[r2SCAN+rVV10] HCl on the siloxane-terminated α-quartz SiO2(0001) surface, adsorbed without dissociation, 0.70/nm²: d_min(H···O) for Cl-H···O hydrogen bonds donated by the adsorbate = 2.28 angstrom, largest change in Cl-H bond length on adsorption = 0.005 angstrom